Within r2SCAN meta-GGA, ordered Hf0.5Ti0.5Ga in P4/mmm, #123 is found to have an electronic density of states near the Fermi level (within about 0.4 eV) of 0.613 states/eV per atom.
Within HSE06 hybrid DFT, Hf substituting for Nb (next to 12 Al) in Ti3Nb3Al10 in Cmmm, #65 (substituted fraction x = 1/6) is found to have an electronic density of states near the Fermi level (within about 0.4 eV) of 0.373 states/eV per atom.
In the lab, MnGaGe (P4/nmm) shows an ordered moment of 1.66 μB (Cu2Sb type, for Mn, M(I) site). MnGaGe in P4/nmm, #129 was studied in TASK, where its electronic density of states near the Fermi level (within about 0.4 eV) equals 0.373 states/eV per atom, its spin polarization P close to the Fermi level equals -23.89 % and its largest atomic spin magnetic moment equals 3.273 Bohr magnetons.
Ge substituting for Te in PtTe in R-3m, #166 (substituted fraction x = 1/14) was studied in rVV10, where its electronic density of states near the Fermi level (within about 0.4 eV) equals 0.493 states/eV per atom.
Within HSE06 hybrid DFT, a neutral Sr-site vacancy in SrLaAuIn in F-43m, #216 (32-atom host supercell) is found to have an electronic density of states near the Fermi level (within about 0.4 eV) of 0.600 states/eV per atom.
B substituting for N (next to 3 Hf and 3 Zr) in HfZrNbN2 in R3m, #160 (7.14% B-doped) was studied in SG4, where its electronic density of states near the Fermi level (within about 0.4 eV) equals 0.371 states/eV per atom.
CoPt3Ni2Al5Cd in C2/m, #12 (two dopants in close proximity) was studied in r2SCAN+rVV10 (remark: not the ground state), where its electronic density of states near the Fermi level (within about 0.4 eV) equals 0.323 states/eV per atom, its spin polarization P close to the Fermi level equals -4.79 %, its cell spin magnetic moment equals 3.299 Bohr magnetons and its largest atomic spin magnetic moment equals 1.569 Bohr magnetons.
Within TASK, a neutral Cu-on-Ni antisite (next to 4 Co and 8 Ni) in CoNi6Cu in P4/mmm (32-atom cell) is found to have an electronic density of states near the Fermi level (within about 0.4 eV) of 1.018 states/eV per atom, a spin polarization P close to the Fermi level of -74.54 %, a cell spin magnetic moment of 23.37 Bohr magnetons and a largest atomic spin magnetic moment of 2.098 Bohr magnetons.
Within MS-PBEl, Cr substituting for W in W2N3 in P6_3/mmc, #194 (substituted fraction x = 1/16) is found to have an electronic density of states near the Fermi level (within about 0.4 eV) of 0.385 states/eV per atom.
Within vdW-DF, a neutral O-site vacancy (next to 1 Sc and 1 Ta) in K3ScTa2O9 in P-3m1, #164 (30-atom host supercell) is found to have an electronic density of states near the Fermi level (within about 0.4 eV) of 0.375 states/eV per atom.
A neutral Cr-site vacancy in CrIr2Zn in P4/mmm, #123 (32-atom host supercell) was studied in DFT (PBEsol), where its electronic density of states near the Fermi level (within about 0.4 eV) equals 0.778 states/eV per atom.
A neutral S-site vacancy (site 2 of 6) in ordered PtS1.5Se0.25Te0.25 in P3m1, #156 (36-atom host supercell) was studied in DFT-LDA, where its electronic density of states near the Fermi level (within about 0.4 eV) equals 0.245 states/eV per atom.
Within DFT (PBEsol), Al substituting for Fe in FeRh2Se4 in P-1 (1 in 4) (remark: doubtful: the moment doesn't fit the electron count, so bands are partly filled on this k-mesh) is found to have an electronic density of states near the Fermi level (within about 0.4 eV) of 0.570 states/eV per atom, a spin polarization P close to the Fermi level of -2.82 %, a cell spin magnetic moment of 1.989 Bohr magnetons and a largest atomic spin magnetic moment of 2.320 Bohr magnetons.
Neutral antisite Mo on the Sn sublattice (site 1 of 2) in NbMoSn2S8 in Pmm2, #25 (24-atom host supercell) was studied in HISS, where its electronic density of states near the Fermi level (within about 0.4 eV) equals 0.232 states/eV per atom.
Within r2SCAN meta-GGA, Ti substituting for Y in Mg3Y3Rh2Zn in P31m, #157 (substituted fraction x = 1/9) is found to have an electronic density of states near the Fermi level (within about 0.4 eV) of 0.658 states/eV per atom.
Co substituting for vanadium in B2 VRu (substituted fraction x = 1/16) was studied in AM05, where its electronic density of states near the Fermi level (within about 0.4 eV) equals 1.412 states/eV per atom, its cell spin magnetic moment equals 0.052 Bohr magnetons and its largest atomic spin magnetic moment equals 1.328 Bohr magnetons.
ordered Zr0.5Ti0.5Se1.5Te0.5 in Pm, #6 was studied in HSE06+D3(BJ), where its electronic density of states near the Fermi level (within about 0.4 eV) equals 0.180 states/eV per atom.
Within HISS, Hf2Al2Si2C5 in R3m is found to have an electronic density of states near the Fermi level (within about 0.4 eV) of 0.107 states/eV per atom.
Within DFT (PBEsol), La6SnSb in P4/mmm, #123 is found to have an electronic density of states near the Fermi level (within about 0.4 eV) of 1.167 states/eV per atom.
ZrNiAuAl in P-6m2 was studied in DFT-LDA, where its electronic density of states near the Fermi level (within about 0.4 eV) equals 0.487 states/eV per atom.
Within r2SCAN meta-GGA, a neutral Bi-on-Mg antisite in Mg3Rh3Bi in R-3m (28-atom cell) is found to have an electronic density of states near the Fermi level (within about 0.4 eV) of 0.473 states/eV per atom.
Ga substituting for Si (9-fold site) in LaNi6Si4 in P-6m2, #187 (substituted fraction x = 1/12) was studied in HSE06 hybrid DFT, where its electronic density of states near the Fermi level (within about 0.4 eV) equals 0.410 states/eV per atom.
Ba2AgB2O6 in C2/m, #12 was studied in HSE06 hybrid DFT, where its electronic density of states near the Fermi level (within about 0.4 eV) equals 0.084 states/eV per atom.
Zr substituting for Hf in HfNi2Cu in I4/mmm (1 in 8) was studied in HSE06 hybrid DFT, where its electronic density of states near the Fermi level (within about 0.4 eV) equals 0.297 states/eV per atom.
Within r2SCAN meta-GGA, ordered MnAlSi0.25Ge0.75 in I4mm, #107 is found to have an electronic density of states near the Fermi level (within about 0.4 eV) of 0.371 states/eV per atom, a spin polarization P close to the Fermi level of 15.46 % and a largest atomic spin magnetic moment of 2.272 Bohr magnetons.
Neutral interstitial H in Sc3RhPd2Ga3 in P-62m, #189 (27-atom host supercell) was studied in DFT (PBEsol), where its electronic density of states near the Fermi level (within about 0.4 eV) equals 0.616 states/eV per atom.
Within mBEEF, ordered ScAs0.5Sb0.5 in P4/mmm, #123 is found to have an electronic density of states near the Fermi level (within about 0.4 eV) of 0.135 states/eV per atom.
Zn substituting for Pd in Pd2AuCu3 in P4/mmm (1 in 8) was studied in r2SCAN meta-GGA, where its electronic density of states near the Fermi level (within about 0.4 eV) equals 0.281 states/eV per atom.
Within r2SCAN+SOC, a neutral Zr vacancy in Zr2Ru3PdSi3 in Amm2 (36-atom cell) is found to have an electronic density of states near the Fermi level (within about 0.4 eV) of 0.535 states/eV per atom.
Within DFT-LDA, Sc3CoAg2 in Cmmm, #65 is found to have an electronic density of states near the Fermi level (within about 0.4 eV) of 0.813 states/eV per atom.
Within DFT (PBEsol), Y substituting for Zr (site 1 of 2) in ZrCo3B2 in R-3m (1 in 6) is found to have an electronic density of states near the Fermi level (within about 0.4 eV) of 0.594 states/eV per atom.
Ti substituting for Hf (12-fold site) in Hf3Ni7 in P-1, #2 (16.7% Ti-doped) was studied in r2SCAN+SOC, where its electronic density of states near the Fermi level (within about 0.4 eV) equals 0.669 states/eV per atom.